Computed values

At the r2SCAN+rVV10 level, an iridium adatom on tantalum (100) shows a shortest distance to an Ta atom at the transition state of the lowest-barrier hop of 2.41 Å, a h_TS of the easiest hop (zero at the clean surface's outermost atom) of 1.95 Å, a Bader charge at the transition state of the lowest-barrier hop of -1.10 e and a Hirshfeld spin moment (absolute value) of the diffusing adatom at the top of the lowest hopping barrier of 0.00 Bohr magnetons.

At the r2SCAN+rVV10 level, a single adatom of Mo on the W(110) substrate capped with one pseudomorphic Ta layer (remark: the added element's arrangement is assumed) shows a shortest interatomic distance to Ta at the equilibrium adsorption site (lowest in energy) of 2.50 Å, an adatom height at the lowest-energy site, relative to the outermost atom of the clean surface of 1.87 Å, a Bader partial charge at the energetically preferred site of -0.45 e and an adatom spin moment magnitude (Hirshfeld) at the preferred adsorption site of 0.00 Bohr magnetons.

According to rev-vdW-DF2, a single Mg adatom on bare θ-TaN(0001), ending in Ta has a shortest distance to an Ta atom at the transition state of the lowest-barrier hop of 2.83 Å, a h_TS of the easiest hop (zero at the clean surface's outermost atom) of 2.37 Å, a Bader charge at the transition state of the lowest-barrier hop of 0.95 e and a Hirshfeld spin moment (absolute value) of the diffusing adatom at the top of the lowest hopping barrier of 0.00 Bohr magnetons.